| Crystal | Symmetry | Case | Theory | Remark | Result |
|---|---|---|---|---|---|
| Nb2Al | P42/mnm | (110) surface, ending in Nb6Al2 over 2 Al and, on the other side, ending in 2 Al over Nb | DFT (r2SCAN) | - | γ_avg 2.28 J m-2; average isotropic surface stress (positive = tensile) 1.5 N/m |
| Ag2HgSiSe2S2 | Fmm2 | S vacancy, in the growth that favours it most | r2SCAN with HSE06 band edges | further charges may be stable | formation energy in the +2 charge state with the Fermi level at the valence band maximum 0.69 eV; formation energy in the +1 charge state with the Fermi level at the valence band maximum 1.64 eV; formation energy in the 0 charge state with the Fermi level at the valence band maximum 1.52 eV |